Computed values

## GaInSc₂O₆ [#8]
PBE0+D3(BJ)-ATM results
calculated max. energy gap near EF: 5.842 eV
calculated gap between the highest occupied and lowest unoccupied levels: 5.842 eV

## (112̄0) Bi₂Mg₂Ca surface [#164], d_slab = 7.1 Å
PBEsol results
calculated band gap: 0.38 eV

## CdPb₃Te₄ [#166], point defect Pb_Te⁰ (next to 6 Pb), 32-atom cell, chemical potentials of the pure elements
PET-OMat-S (machine-learned potential) results
formation energy E_f: 2.11 eV

## C [Fd-3m], Si substituting for C, 1 in 54
HSE06@PBE results
calculated max. energy gap near EF: 4.936 eV
calculated gap between the highest occupied and lowest unoccupied levels: 4.936 eV
experiment: undoped C (diamond II, Fd-3m): band gap = 5.47 eV

## AlGa3N4 [P3m1], neutral N vacancy (site 3 of 4), 32-atom cell
PBEsol0 results
calculated max. energy gap near EF: 2.214 eV
calculated gap between the highest occupied and lowest unoccupied levels: 0.000 eV
experiment: Al0.25Ga0.75N (alloy): optical gap = 4.2 eV (film, nanostructure, 10 K, approximate absorption edge, waveguide layer in GaN quantum dot heterostructure, photoluminescence excitation)

## (112̄0) ZnSiN₂ surface [#160], d_slab = 9.2 Å
PBE0@PBE results
calculated minimum direct band gap: 3.175 eV

## (001) MoPt2-type Pt₂V surface [#71], d_slab = 8.4 Å
PBE results
near-Fermi-level density of states (DOS, window half-width ≈ 0.2 eV): 1.299 states/eV per atom

## Ga₃AlO₆ [#8]
PBE results
remark: doubtful: it includes the strain energy of another functional's geometry
alloy formation enthalpy from the C2/m parent compounds Ga₂O₃ and Al₂O₃: 13.89 meV/atom

## corundum-type In2O3 [R-3c], (0001) surface, 4.9 Å film
PBEsol results
VBM depth below vacuum: 5.69 eV
experiment: In2O3 (Ia-3): ionisation energy = 8.15 eV

## Pt₂HfS₆, two-dimensional (2D) nanosheet
PBE0@PBE results
conduction band minimum below the vacuum level: 4.11 eV

## HfTe₂ [#164], +1.2% biaxial strain in the (0001) plane
PBE+D3(BJ) results
near-Fermi-level density of states (DOS, window half-width ≈ 0.4 eV): 0.264 states/eV per atom

## (112̄0) SnPbSe₂ surface [#166], d_slab = 4.3 Å
PBE results
remark: doubtful: it includes the strain energy of another functional's geometry
surface energy per unit area: 0.15 J/m²

## Co₂MoTi₃ [#42]
PBE results
calculated band gap: 0.00 eV

## In₂Ga₂BAlAs₆ [#8]
PBEsol results
density: 5.235 g/cm³
mean nearest-neighbour (NN) spacing: 2.359 Å
a: 13.17 Å
lattice constant b: 3.972 Å
c-axis lattice parameter: 11.48 Å
∠(a, c) of the conventional cell: 115.3 °

## (101̄0) w-AlN surface, d_slab = 5.4 Å
LDA results
conduction band minimum below the vacuum level: 3.45 eV
experiment: AlN (wurtzite, P63mc): electron affinity = 1.9 eV (298 K)

## PtHfGe₂ [#31]
BLYP results
remark: doubtful: it includes the strain energy of another functional's geometry
formation energy from the elements: -0.34 eV atom⁻¹

## Sn₃In₃Au₂Ni₂ [#156], point defect Ga_Sn (site 3 of 3), with 11.1% gallium
PBE results
near-Fermi-level density of states (DOS, window half-width ≈ 0.4 eV): 0.360 states/eV per atom

## TiHfO₄ [#26], point defect V_Ti⁰, supercell size: 24 atoms
r2SCAN results
total spin magnetic moment of the cell: 4 μ_B
largest local magnetic moment (spin contribution): 0.744 μ_B

## GaIn₂AlAs₄ [#111]
PET-OMat-S (machine-learned potential) results
volume per atom: 26.5 A^3/atom

## (100) Cd₂SSe surface [#129], d_slab = 10.0 Å
r2SCAN results
conduction band minimum below the vacuum level: 4.68 eV

## In₃As₂Sb [#156], point defect V_Sb⁰, 24-atom cell, chemical potentials of the pure elements
PBEsol results
remark: doubtful
formation energy E_f: 1.88 eV

## Ru3IrO8 [Pmmm], Cr substituting for Ru (site 1 of 3), 1 in 6
PW91 results
near-Fermi-level density of states (DOS, window half-width ≈ 0.4 eV): 0.570 states/eV per atom
spin polarization near the Fermi level: 2.36 %
total spin magnetic moment of the cell: 1.472 μ_B
largest local magnetic moment (spin contribution): 2.197 μ_B

## Cd₃ZnS₂Se₂ [#42]
PBE results
alloy formation enthalpy from the P4̄m2 parent compounds Cd₂SSe and Zn₂SSe: 5.331 meV/atom

## In2Ga3As4Sb [R3m], (11-20) surface, 8.4 Å film
r2SCAN results
conduction band minimum below the vacuum level: 3.82 eV

## MnFePt [P3m1], (11-20) surface, 3.9 Å film
PBEsol results
remark: doubtful
work function φ: 4.60 eV

## LiB₂C₄ [#38]
PBEsol results
a: 3.610 Å
lattice constant b: 7.894 Å
c-axis lattice parameter: 4.521 Å

## CdMg₄O₅ [#71]
LDA results
isotropic aggregate VS: 4.635 km s⁻¹
Debye temperature from elastic constants: 713.9 K

## Ga₂Zn₂K [#129]
LDA results
calculated band gap: 0.00 eV

## Ti2N2O [Cmc21]
PBEsol results
a: 10.02 Å
lattice constant b: 5.979 Å
c-axis lattice parameter: 5.423 Å
density: 2.858 g/cm³
mean nearest-neighbour (NN) spacing: 1.842 Å
shortest interatomic contact: 1.810 Å

## ZnMgO₂ [#123]
revPBE results
calculated band gap: 1.71 eV
experiment: Mg0.5Zn0.5O (alloy): band gap = 4.5 eV (film)

## MgSr₄Li [#97], point defect In_Li, 1 in every 4 substituted
PBEsol results
near-Fermi-level density of states (DOS, window half-width ≈ 0.4 eV): 1.130 states/eV per atom

## (112̄0) AlBN₂ surface [#160], d_slab = 8.5 Å
HSE06@PBE results
calculated band gap: 3.84 eV